Computed values

wurtzite-derived Mg2PN3 (-1% biaxial strain in the (100) plane) was studied in HSE06, where its calculated smallest direct gap equals 5.834 eV.
rhombohedral BaSbH in R3m was studied in r2SCAN0, where its calculated smallest direct gap equals 2.498 eV.